Computed values

formula, space group, case, method, result
YRuIr intermetallic, Imma, -, HSE, softest optical mode frequency at q = 0 (negative if unstable) 33.38 cm⁻¹
W2Pt3, I4/mmm, -, GGA-PBEsol, C33 471.6 GPa; C44 136.2 GPa; Poisson's ratio νH in the Hill approximation 0.305; polycrystalline longitudinal sound velocity 4.816 km s⁻¹; transverse elastic wave velocity in the polycrystal 2.549 km s⁻¹; elastic Debye temperature θD 343.3 K
BiGaS3 (bismuth gallium sulfide), P21/m, -, r²SCAN, softest optical mode frequency at q = 0 (negative if unstable) 37.87 cm⁻¹; average lattice thermal conductivity at 300 K 3.138 W/(m·K); direction-averaged lattice contribution to the thermal conductivity at 300 K with every element isotopically pure 3.150 W/(m·K)
RbNa2H3 (rubidium sodium hydride), Immm, +0.75% uniaxial strain along [001], GGA-PBEsol, softest optical mode frequency at q = 0 (negative if unstable) 73.42 cm⁻¹